Computed values

rev-vdW-DF2 run on elementary step AlH(CH3)2F* + TiF3* → Ti(CH3)F3* + AlH(CH3)F* on the Al-terminated (110) surface of γ-TiAl (remark: the barrier may be too low, as DFT didn't follow the whole path) finished: length of the breaking Al-C bond in the transition state = 2.74 Å, C-Ti bond length in the transition state (forming bond) = 2.16 Å, rigid-slab imaginary frequency at the first-order saddle point, given as a positive number = 137 cm^-1, net QTAIM charge on the adsorbate in the transition state = -2.20 e, change in forward activation energy on including zero-point energy = 0.02 eV
rev-vdW-DF2 run on the reaction AlH2(Cp)* → AlH2* + (Cp)* on Al-terminated RuAl(100) finished: length of the breaking Al-C bond in the transition state = 2.74 Å, rigid-slab imaginary frequency at the first-order saddle point, given as a positive number = 55 cm^-1, net QTAIM charge on the adsorbate in the transition state = -0.96 e, change in forward activation energy on including zero-point energy = -0.08 eV